[r²SCAN] thallium indium sulfide (TlIn5S6) in P2_1/m, No. 11, neutral In vacancy (VIn): change in net magnetic moment per vacancy = 0.00 μB
[r²SCAN] barium hafnium nitride (BaHfN2) in P4/nmm, No. 129, neutral N vacancy (VN): change in net magnetic moment per vacancy = 0.00 μB
[r²SCAN] calcium molybdenum oxide (CaMo16O44) in R-3, No. 148, neutral O vacancy (VO): change in net magnetic moment per vacancy = -1.91 μB
[r²SCAN] platinum gallium silicide (Pt2GaSi2) in P6_3/mmc, No. 194, neutral Ga vacancy (VGa): change in net magnetic moment per vacancy = 0.00 μB
[r2SCAN+rVV10] K2PbTe2 in Cmc21, neutral Te vacancy: change in net magnetic moment per vacancy = 0.00 μB
[GGA-PBEsol] zirconium zinc nitride (Zr3Zn3N) in Fd-3m, No. 227, neutral N vacancy (VN): change in net magnetic moment per vacancy = 0.00 μB
[r²SCAN] Ba2Nb15O32 in R-3, neutral O vacancy: change in net magnetic moment per vacancy = 1.23 μB
[r²SCAN] ordered Mg0.2Zn0.8O in Cmc2_1, No. 36, neutral O vacancy (VO): change in net magnetic moment per vacancy = 0.00 μB